r2SCAN+rVV10 run on WS2/WSe2 bilayer finished: binding energy between the layers = 17.7 meV/Å², van der Waals gap = 3.54 Å, interface dipole = 0.0271 eV
r2SCAN+rVV10 run on PtSe2/MoSSe bilayer finished: binding energy between the layers = 16.1 meV/Å², van der Waals gap = 3.51 Å, interface dipole = 0.0806 eV